Calculated properties

| compound | system | theory | remark | W 4f7/2 core-level binding energy relative to E_F (calibrated against one experimental peak) [eV] | binding energy offset of the tungsten 4f7/2 photoemission peak from the substrate's own peak [eV] |
|---|---|---|---|---|---|
| adsorbate-free W(110) | surface W atom (bonded to 10 W, and to 3 C of the adsorbate; 0.1 Å above the adsorbate-free surface's top heavy atom) beside intact adsorbed (benzene)(1,3-cyclohexadiene)ruthenium, adsorbate coverage of 0.88 per nm² | RPBE ΔSCF on r2SCAN+rVV10 geometries | its lab check passed, but had no case like this; partly dissociated, with a bond stretched by over 18% | 31.29 | -0.10 |